Computed values

Formula	Symmetry	Case	experiment	Theory	Remark	Result
GeSi2	P3m1	(11-20) surface, 7.8 Å film, hydrogen-capped	-	HSE03	-	computed minimum direct band gap 1.692 eV
KSn4P3O12	R3c	-	-	r2SCAN	doubtful: the result may have an error that comes from the set-up or the analysis	average electron effective mass 1.31 m₀
MoNbAs2(10-10) slab	P-3m1, #164	8.6 Å thick layer	-	RPBE	doubtful: it includes the strain energy of another functional's geometry	surface energy γ 1.25 J/m²
Ge4SnSiN8	Pm	-	-	PBEsol	-	ρ_calc 5.150 g/cc; average distance from each atom to its closest neighbor 1.821 Å; a 7.998 Å; lattice constant b 3.107 Å; lattice parameter c 8.099 Å; β (conventional cell) 118.4 degrees
LuF3	P-3m1	(11-20) surface, 5.8 Å film	-	PBE	-	IP 7.76 eV
Sb6SSe2Te6	Cm	sheet, 2 layers	-	HSE06@PBE	-	computed bandgap 0.67 eV
ordered Ta0.5Nb0.5(110) slab	Pm-3m, #221	11.6 Å thick layer	-	PBEsol	-	surface energy γ 2.45 J/m²
ordered NiGe0.625Si0.375	Pm, #6	Bi replacing Ge (site 5 of 5), 1 of 10 replaced	-	LDA	doubtful: it includes the strain energy of another functional's geometry	substitution energy 1.99 eV
In3Al2N2As3	Cm	-	-	LDA	-	mean atomic volume 19.3 Å³ per atom
wurtzite AlN	P63mc	(11-20) surface, 6.3 Å film	AlN (P63mc): ionisation energy 9.5 eV (air-exposed epitaxial film, unchanged after sputter and anneal, synchrotron ARUPS)	PBE	-	IP 5.83 eV
B19 MoIr(110) slab	Pmma, #51	10.6 Å thick layer	-	LDA	-	WF 4.81 eV
TiPtSi2	Pmn21, #31	-	-	PBEsol	-	a 4.021 Å; lattice constant b 5.561 Å; lattice parameter c 5.068 Å; ρ_calc 8.764 g/cc; average distance from each atom to its closest neighbor 2.542 Å; minimum nearest-neighbour distance 2.522 Å